the reaction SiCl4* → SiCl3* + Cl* on Si-terminated NiSi2(111) precovered with 15.6 Si per nm², 1.15 nm² cell by rev-vdW-DF2 → breaking Si-Cl bond distance at the TS 2.23 angstrom, magnitude of the imaginary vibrational wavenumber at the saddle point, slab kept rigid 39 cm-1, q_Bader(ads) at the TS -0.52 e, ZPE(TS) − ZPE(reactant state) -0.04 eV